First-principles data

Task: estimate the r2SCAN result for orthorhombic CsTi4Ge2Si2Te4 [Cmm2, #35].
Answer: volume 25.4 Å3/atom

Task: estimate the r²SCAN+rVV10 result for monoclinic zinc indium tin nitride Zn3In8Sn3N14 [P2_1, #4].
Answer: volume 14.5 Å3/atom

Q: What does r2SCAN give for monoclinic calcium yttrium carbide Ca3Y2C10 [C2/m, #12]?
A: The volume is 14.9 Å3/atom.

Task: estimate the r2SCAN result for cubic Ni3Be5 intermetallic [Im-3m, #229].
Answer: volume 8.6 Å3/atom

Task: estimate the r2SCAN result for tetragonal K2Na6PdGa intermetallic [P4/nmm, #129] (no spin).
Answer: volume 39.1 Å3/atom

Task: estimate the HSE06 result for rhombohedral Si3C2N6 [R-3c, #167].
Answer: volume 8.8 Å3/atom

Task: estimate the r2SCAN result for tetragonal palladium platinum sulfide PdPt2S3 [P4_2/mmc, #131].
Answer: volume 18.7 Å3/atom

Q: What does r2SCAN give for tetragonal cadmium aluminum tin antimonide CdAl2SnSb4 [I-4, #82]?
A: The volume is 32.0 Å3/atom.